Calculated properties

Si0.5Ge0.5(100)-(2×1), with one H on each dimer atom, etch step (*Ge)2(*SiH)Ge(OH) + H2O(g) + H2O(g) → (*Ge)(*SiH)Ge(OH)2 + *GeH + H2O(g) (H2O breaking the Ge-Ge back bond, with a second H2O as the proton's relay), 1.22 nm² cell; HSE06-D3(BJ)//r2SCAN+rVV10 (remark: its k-points omit Γ, so the gap may be too wide; one random arrangement of the alloy); computed electronic band gap of the thin slab prior to the step, with surface states included: 2.03 eV; HOMO level of the slab before the etch step (E$_{vac}$ = 0): -5.42 eV; energy of the lowest unoccupied state of the initial slab, referenced to vacuum: -3.39 eV; computed thin-slab energy gap at the reaction saddle point, taking surface states into account: 1.96 eV; computed E$_g$ (thin slab with surface states, after the step, any gaseous product desorbed): 2.16 eV; highest occupied energy level of the slab relative to vacuum after the reaction step and removal of any gaseous product: -5.28 eV
Mo(110)/bcc-Ta(110) (coincidence interface, interfacial solute: V), one solute atom per 0.63 nm², matched at 9:8 surface cells, rotated by 19.5°, Ta strained by 1.1% and 1.1%; PBEsol (remark: not checked against measurements; an idealized interface, with no sites tried inside the Ta; an atom of the conductor has entered the other material); solute segregation energy to the lowest-energy site from a substitutional site in bulk Mo (negative if bound): 0.05 eV
complex of one oxygen vacancy and one added fluorine atom near the boundary between an amorphous Al$_2$O$_3$ film and bixbyite-phase In$_2$O$_3$(001), 0.0 Å into the amorphous Al2O3 from interface 2; r²SCAN (remark: one site in one model; a nearby site is lower; a lower state of another sort isn't counted; not checked against measurements); energy gain on capture of a free F atom (positive if bound) without change of the charge state +1: 6.72 eV
CH$_3$CH(CH$_3$)OH* dissociation to CH$_3$CH(CH$_3$)O* + H* on CH$_2$CHCH$_2$/Ru(0001) with 2.9 CH$_2$CHCH$_2$ species/nm², 1.02 nm² cell; rev-vdW-DF2; transition-state O–H bond length for the bond being broken: 1.42 angstrom; ν‡ (magnitude of the imaginary frequency, fixed slab): 1043 cm⁻¹; q$_{ads}$(TS), net Bader charge: -0.40 e; ZPE correction to E$_a$,fwd: -0.23 eV
amorphous Ga-Zn oxide (Ga:Zn = 1:1), O atom (bonded to 1 Ga and 2 Zn; 3.14 Å from the defect) at an O vacancy with one H 4.0 Å away (charge -1; as H on metal; the missing O was bonded to 2 Ga and 2 Zn; the metals nearest to the vacant site are Ga at 1.3 Å, Zn at 1.8 Å, Zn at 2.1 Å, Zn at 3.2 Å and Zn at 3.4 Å); HSE06 on r2SCAN geometries (remark: such values missed their lab check; a learned potential made the glass; metals trap two of the electrons); ¹⁷O NMR quadrupolar coupling parameter C_Q: 5.04 MHz
individual Ga atom on the (111) surface of Cu; PBEsol (remark: the same calculation in r2SCAN+rVV10 missed its lab check on metal adatoms); adsorption energy referenced to the isolated gas-phase atom (negative if bound): -3.064 eV
β-Si3N4(0001) with 6.0 Si-H and 6.0 NH per nm², intact adsorbed HfCl4, coverage 0.67 per nm²; r2SCAN on r2SCAN+rVV10 geometries; ΔVL on adsorption with respect to the adsorbate-free substrate: 0.52 eV
the intermediate in the aqueous cleavage of the Si-Si bond of SiH(OH)-Si on an edge of a ten-atom cage cut from silicon and capped with H, as on a (100) face (a cluster model of silicon) by HF with H3O⁺, 3 further explicit waters, etchant at 1 mol/L, its parts already together, associative path; at this point: adduct; B3LYP-D4/C-PCM; length of the Si–Si bond to the leaving group: 2.467 angstrom; d(Si–F) of the new bond: 1.868 angstrom; angle between the newly formed bond and the leaving-group bond: 173 degrees
single Ag adatom on θ-TaN(0001) carrying a complete NH layer on the next N sites; rev-vdW-DF2 (remark: the same calculation in r2SCAN+rVV10 missed its lab check on barriers; an idealized termination); lowest-barrier direction's hop activation energy: 0.017 eV
gas-phase dissociative ionization e⁻ + LaH(OEt)2 → LaH(OEt) + OEt⁺ (rearranged) + 2 e⁻; r2SCAN-D4//ωB97X-D3(BJ) (remark: not checked against measurements); thermochemical threshold at 0 K: 10.96 eV
m-ZrO$_2$, Al$_{Zr}$–Y$_{Zr}$ center, charge -1, spin 1/2, about C1 symmetry, nucleus: Zr with 7 O at 2.03 to 2.35 Å, 2.17 Å from the atom with the most spin; r2SCAN on HSE06 geometries (remark: this charge is never the stable one); ⁹¹Zr quadrupole coupling constant C$_Q$: -36.2 MHz; atomic spin population (Voronoi partitioning): -0.017 electrons
amorphous In-Zn oxide (In:Zn = 5:1), O atom (neighbours In at 2.11 Å (which has 5 O), In at 2.12 Å (5 O), In at 2.23 Å (6 O), In at 2.27 Å (6 O); 3.8 Å from the defect) at an O vacancy (charge +2; the missing O was bonded to 3 In; nearest metals In at 1.9 Å, In at 2.1 Å, In at 3.0 Å, In at 3.6 Å and In at 3.7 Å); LAK on r2SCAN geometries (remark: such values missed their lab check; a learned potential made the glass; includes a lasting rearrangement of the glass); ¹⁷O NMR quadrupolar coupling parameter C_Q: 3.84 MHz; electric field gradient asymmetry parameter: 0.62
amorphous MgSiO3, reaction Mg-O + HCl → Mg-Cl + H-O of one molecule with one Mg-O bond, at one 2.1 Å bond picked as typical, with the attacked Mg bonded to 5 O, and the leaving O to 1 Si and 3 Mg at angles of 89°, 94° and 141° to the bond, before the molecule comes; r2SCAN+rVV10 (remark: a learned potential made the glass); Bader charge on Mg at the site of attack: 1.69 e; Bader charge on the leaving O atom: -1.65 e
V_O near the a-La$_2$O$_3$/a-HfO$_2$ interface, 0.4 Å into the amorphous La2O3 from interface 2, at a site bonded to 1 Hf + 3 La; HSE06 (remark: one site in one model); net spin moment, q = 0: 0.00 μ_B; shortest Hf-La distance across the vacancy in charge state 0: 3.49 angstrom
MgZn$_7$Se$_8$ [F-43m], O$_{Se}$ center, an ordered alloy, on the 16e site with 3 Zn + 1 Mg neighbours at a mean 2.47 Å; DD-RSH-CAM; distance between O and its nearest neighbor Mg in the 0 charge state: 1.99 angstrom; O off-site displacement, q = 0: 0.02 angstrom
TiSi$_2$ [Fddd], freestanding (010) thin film (t = 1.24 nm), with a the shortest axis and c the longest, 18 atomic layers, both faces Si-terminated and cut 0.72 Å above the next Ti layer, with 4.9 O atoms/nm² adsorbed in an ordered layer on the top face; RPBE on rescaled r2SCAN geometries (remark: this method missed its lab check on elements' work functions); average work function of the top and bottom surfaces: 4.81 eV
gas-phase dissociative ionization e⁻ + Si(OMe)3(Me-amd) → Si(OMe)2(Me-amd) + OCH3⁺ (rearranged) + 2 e⁻, Me-amd: N,N'-dimethylacetamidinato; B2GP-PLYP-D3(BJ)//ωB97X-D3(BJ) (remark: not checked against measurements); thermochemical threshold at 0 K: 11.93 eV
hydroxylated anatase TiO2(001), with 4.7 terminal OH per nm², surface O atom (bonded to H and 2 Ti; 1.3 Å below the adsorbate-free surface's top heavy atom) beside intact adsorbed SiHCl3, coverage 0.78 per nm²; HSE06 ΔSCF on r2SCAN+rVV10 geometries (remark: its lab check passed, but had no case like this; the real surface's full reconstruction is left out); O 1s core ionization energy (relative to the vacuum level of the surface with no adsorbate, calibrated using one experimental peak): 537.09 eV; oxygen 1s core-electron binding energy shift (ΔCEBE) from the same level in the substrate: 1.33 eV
cubic Y$_2$O$_3$, V$_{O}$–V$_{Y}$ center, charge 0, spin 1/2, on the Y site with 6 O at a mean 2.28 Å, about C1 symmetry, nucleus: O with 3 Y at 2.12 to 2.22 Å, 3.28 Å from the atom with the most spin; HSE06 (remark: this charge is never the stable one); smallest-magnitude principal value of the ¹⁷O hyperfine tensor: 0.59 MHz; ¹⁷O A-tensor eigenvalue of intermediate magnitude: 0.82 MHz; ¹⁷O A-tensor eigenvalue of largest magnitude: -9.66 MHz; core-polarisation term of the isotropic ¹⁷O HFCC: 2.92 MHz
interstitial O near the interface of SiO2 on Si3N4, 1.5 Å into the amorphous Si3N4 from interface 2, bonded to 3 Si at charge +2, bonded to 2 Si at charge -2; HSE06 (remark: one site in one model; the defect moves or rebonds away from this site); net spin moment, q = +1: 1 μ_B; shortest bond distance from the O atom, to a neighbouring Si, charge state +1: 1.700 angstrom; IAO charge of the O atom, charge state +1: -0.81 e; Hirshfeld spin moment of the N atom carrying the most spin, charge state +1: 0.42 μ_B
OH adsorbate on D0₂₃-type ZrAl$_3$(110), Al termination; RPBE//rev-vdW-DF2 (remark: the same calculation in rev-vdW-DF2 missed its lab check); ΔE$_{form}$ (ref. H$_2$O(g) and H$_2$(g)): -1.32 eV
amorphous In-Ga-Zn oxide (In:Ga:Zn = 1:1:4), Zn atom (bonded to 3 O and 1 H; to 4 O without the defect; 1.66 Å from the defect) at an O vacancy holding one H (charge +1; as H on metal; the missing O was bonded to 1 In and 2 Zn; nearest metals Zn at 1.7 Å, Zn at 1.7 Å, Zn at 2.8 Å, In at 3.0 Å and In at 3.3 Å); LAK on r2SCAN geometries (remark: such values missed their lab check; a learned potential made the glass; includes a lasting rearrangement of the glass; the sign means little, as η is near 1); ⁶⁷Zn quadrupolar coupling constant C_Q: -11.8 MHz
thermal CpCo(CO)2 + HCHO ALD process for Co on the Co(0001) surface, doses: 10 Pa for 2 s then 100 Pa for 10 s, with 5 s purges; a mean-field microkinetic model on rev-vdW-DF2 (worse than guessing on published processes) (remark: this model missed its lab check; may miss an oxide, with no Hubbard U; the model has no sink for the precursor's carbon, so any that stays limits growth; saturation is unsure, as dense layers rebuild the surface; no growth of Co, with solid C favoured; that may be false, as this functional puts deposition too far uphill); net growth per cycle (GPC) of Co at 100 °C: 0.0085 atoms/nm²; net growth per cycle (GPC) of Co at 200 °C: 0.00 atoms/nm²; net growth per cycle (GPC) of Co at 300 °C: 0.00 atoms/nm²; net growth per cycle (GPC) of Co at 400 °C: 0.00 atoms/nm²
Nb in place of one Ir atom 2.2 Å below the stepped Ir(211) surface; BEEF-vdW on rescaled rev-vdW-DF2 geometries (remark: the same calculation in rev-vdW-DF2 missed its lab check on pure metals); substitutional formation energy E$_{form}$ (Nb supplied by solid niobium, Ir removed to solid iridium): -2.27 eV; segregation energy E$_{seg}$ with respect to the same type of site at a depth of 4.6 Å (negative if this site is favoured): -0.46 eV
aniline adsorbed on GaN(0001), with three Cl for every four top Ga atoms, coverage 0.95 per nm², intact; HSE06-D3//r2SCAN+rVV10 (remark: not checked against measurements; the slab has an unscreened polarization field; a bond of the surface opens); binding energy to the surface (negative if bound): -0.82 eV
TiSi [Pnma], Y diffusion by exchange with a vacancy, on Ti's site, paired with a vacancy of Ti, axes b < c < a; r²SCAN; Y magnetic moment at the saddle point: 0 μ_B; V$_{rel}$ (saddle point): 18.1 Å3; shortest Y-Si interatomic distance at the saddle point: 2.65 angstrom; shortest Y-Ti interatomic distance at the saddle point: 3.20 angstrom
amorphous oxide of Ga and Zn in the atomic ratio 2:1, O atom (bonded to 2 Ga and 2 Zn at 1.88 to 2.26 Å), defect-free, quenched sample 6; LAK on r2SCAN geometries (remark: such values missed their lab check; a learned potential made the glass); ¹⁷O NMR quadrupolar coupling parameter C_Q: 2.36 MHz
theta-Al2O3 [C2/m], F on O's site next to Mg on Al's site, charge +1, spin 1/2, on the O site with 3 Al at a mean 1.83 Å and the Al site with 6 O at a mean 1.93 Å, about C1 symmetry, nucleus: O with 2 Al at 1.83 to 1.98 Å and 1 Mg at 2.10 Å, with the most spin; HSE06 (remark: HSE06, which gave the structure, may spread the hole too far); l = 1 component of the spin population in the atom's PAW sphere: 0.644 electrons
amorphous SiO2 with 4.1 OH per nm², band of the O-H stretch of weakly hydrogen-bonded OH bonded to Si (2 modes per cell) at the reacting site before the step O-H* + O-HfBr3* → (O)2HfBr2* + HBr (earlier: HfBr4 binds at O-H and loses Br as HBr), 1.5 nm² cell; r2SCAN+rVV10 (remark: such values missed their lab check in r2SCAN+rVV10; one small patch, and a learned potential made the glass); intensity-weighted band center in the harmonic approximation: 3708 cm⁻¹; harmonic vibrational frequency upon H-to-D isotopic substitution: 2701 cm⁻¹
Ga-vacancy defect near the interface of a pseudomorphically strained Al$_{0.5}$Ga$_{0.5}$N epilayer on GaN(0001), 1.0 Å into the Al0.5Ga0.5N from interface 2, the N face, (000-1), of GaN against Al0.5Ga0.5N, at a site bonded to 4 N; HSE06 (remark: one site in one model; a broken-symmetry spin state; this method missed its lab check); effective correlation energy U for defect charge q = 0: 0.67 eV
polar Pca2₁ phase of HfO$_2$ with 6.25 cat.% Mg and 12.5 cat.% Nb, stress-free, one quasi-random Hf26Nb4Mg2O64 cell, single domain, axis 1 the long one and 3 along the polarization as counted from fluorite; r2SCAN+rVV10; clamped-ion piezoelectric constant e33: 0.60 C/m2; internal-relaxation part of the piezoelectric stress coefficient e33: -2.07 C/m2; C33 at fixed internal atomic coordinates: 451 GPa
ZrSiO$_4$ [I4$_1$/amd], Mn$_{i}$ center; HSE06 (remark: a lower state may be missing; less sure for a partly filled d or f shell; a charge may not be stable; the carriers may be the host's own; the host's gap may be too narrow; this method missed its lab check); charge-state transition level (0/3-) referenced to the VBM: 6.29 eV; charge-state transition level (0/3-) under the CBM: 0.17 eV